| Compound | Space group | Method | Result |
|---|---|---|---|
| BaPtP | P213, cubic | PBEsol | density 8.77 g/cm³; states at Fermi level 0.34 per eV per atom |
| MgTiRhIr | F-43m, cubic | PBEsol | calculated band gap 0.00 eV |